DFT results

Task: estimate the transition-state theory on optB88-vdW//r2SCAN+rVV10 result for tetrakis(ethylmethylamido)hafnium adsorbed on a full inhibitor layer of bis(dimethylamino)dimethylsilane (bound by SiMe2(NMe2)2 + H* → SiC4H12N* + C2H7N; 2.1 per nm²) on a-SiO$_2$ with a surface OH coverage of 4.1 per nm² (1.45 nm² cell) (remark: not checked against measurements; one patch of a glass that a learned potential made; the slab has a lower form; with estimated vibrations).
Answer: log10[k$_{des}$,mol (s⁻¹)] at 150 °C 8.3, log10[k$_{des}$,mol (s⁻¹)] at 250 °C 10.7 and log10[k$_{des}$,mol (s⁻¹)] at 350 °C 12.2